{"formula": "BaPdSi", "sg": "P213", "xc": "DFT (r2SCAN)", "V/N [Å3/atom]": 25}
{"formula": "ThCr2Si2-type Co₂PrP₂", "xc": "DFT (r2SCAN)", "bulk modulus K [GPa]": 112}